{"formula": "monoclinic Al2 N4 Sn1 Zn1", "sg": "Pm, No. 6", "xc": "DFT-PBE", "remark": "doubtful: it includes the strain energy of another functional's geometry", "formation energy per atom [eV atom⁻¹]": -0.56}
{"formula": "rhombohedral Si1 Ti1 V1", "sg": "R3m, No. 160", "xc": "rev-vdW-DF2", "remark": "doubtful: it includes the strain energy of another functional's geometry", "formation energy per atom [eV atom⁻¹]": -0.07}
{"formula": "cubic Fe1 La1 S3", "sg": "Pm3̄m, No. 221", "xc": "SevenNet-0 (machine-learned potential)", "formation energy per atom [eV atom⁻¹]": -1.16}
{"formula": "orthorhombic As1 Nb1 O4", "sg": "Pnna, No. 52", "xc": "DFT-PBE", "formation energy per atom [eV atom⁻¹]": -2.01}
{"formula": "trigonal ordered In₂Se₀.₇₅S₀.₂₅", "sg": "P3m1, No. 156", "xc": "MACE-MPA-0 (machine-learned potential)", "remark": "doubtful: it includes the strain energy of another functional's geometry", "formation energy per atom [eV atom⁻¹]": -0.29}
{"formula": "tetragonal Ba2 P2 Pb1", "sg": "P4̄m2, No. 115", "xc": "DFT (LDA)", "formation energy per atom [eV atom⁻¹]": -0.62}
{"formula": "trigonal S3 Te1 Ti1 W1", "sg": "P3m1, No. 156", "xc": "PBE+D3(BJ)", "formation energy per atom [eV atom⁻¹]": -0.81}
{"formula": "ZnTiSn", "sg": "P63/mmc", "xc": "DFT-PBE", "formation energy per atom [eV atom⁻¹]": -0.10}